Simulation summary

Crystal  System  Functional  Remark  Result
atomic Ru adsorbed on Ru(0001) precovered with 5.9 CO per nm²  periodic surface cell of 1.02 square nanometres  RPBE//rev-vdW-DF2  the same calculation in rev-vdW-DF2 missed its lab check on clean surfaces  ΔE_form vs. Ru(s) 1.63 eV; E_ads − E_ads(clean surface), positive if weaker 0.40 eV
ring-C5 adsorbed on Mo(110)  ring-C5: a ring of bare carbon atoms  optB88-vdW//rev-vdW-DF2  the same calculation in rev-vdW-DF2 missed its lab check  formation energy w.r.t. CH4(g) + H2(g) 7.19 eV